an O vacancy near the interface of SiO2 on the polar faces of 4H-SiC, 3.1 Å into the amorphous SiO2 from interface 1, the Si face, (0001), of 4H-SiC against SiO2, total charge 0, reaction: Si-Si + a free H atom → Si• + H-Si, or a bridge of H | DFT-HSE06 (remark: one path at one site in one model; the reactants have a lower arrangement; not checked against measurements) | ΔEIS vs. the neutral site and an isolated H atom 0.37 eV
regular Si-O bond near the interface of monoclinic HfO₂(001) on amorphous SiO₂, 0.6 Å into the amorphous SiO2 from interface 1, total charge 0, reaction: Si-O + a free H atom → Si• + H-O | r²SCAN+rVV10 (remark: one path at one site in one model; the bonds that change differ from those named; not checked against measurements) | ΔEIS vs. the neutral site and an isolated H atom -0.14 eV | transition-state energy referenced to the bare neutral site and an isolated H atom 0.33 eV | FS energy w.r.t. neutral site + H atom at infinite separation -0.11 eV
V_O near the SiO₂/Al₀.₂₅Ga₀.₇₅N interface on the polar faces of Al₀.₂₅Ga₀.₇₅N, 1.1 Å into the amorphous SiO2 from interface 2, the N face, (000-1), of Al0.25Ga0.75N against SiO2, total charge 0, reaction: Si-Si + a free H atom → Si• + H-Si, or a bridge of H | DFT-HSE06 (remark: one path at one site in one model; not checked against measurements) | ΔEIS vs. the neutral site and an isolated H atom 0.01 eV | transition-state energy referenced to the bare neutral site and an isolated H atom 0.64 eV | FS energy w.r.t. neutral site + H atom at infinite separation -1.06 eV
an O vacancy near the interface of amorphous SiO2 on monolayer MoS2, 4.5 Å into the amorphous SiO2 from interface 1, total charge 0, reaction: Si-Si + a free H atom → Si• + H-Si, or a bridge of H | r²SCAN+rVV10 (remark: one path at one site in one model; may include a change elsewhere in the stack; the start was held apart, and is no minimum; not checked against measurements) | ΔEIS vs. the neutral site and an isolated H atom -0.10 eV
V_O near the SiO₂/Si(110) interface, 5.0 Å into the amorphous SiO2 from interface 1, total charge 0, reaction: Si-Si + a free H atom → Si• + H-Si, or a bridge of H | DFT-r2SCAN (remark: one path at one site in one model; not checked against measurements) | ΔEIS vs. the neutral site and an isolated H atom -0.03 eV | transition-state energy referenced to the bare neutral site and an isolated H atom 0.92 eV | FS energy w.r.t. neutral site + H atom at infinite separation -1.52 eV
an O vacancy near the interface of amorphous Al2O3 on amorphous SiO2, 0.9 Å into the amorphous SiO2 from interface 1, total charge 0, reaction: Si-Si + a free H atom → Si• + H-Si, or a bridge of H | RPBE (remark: one path at one site in one model; the start is hardly a minimum; the reactants have a lower arrangement; not checked against measurements) | ΔEIS vs. the neutral site and an isolated H atom 0.15 eV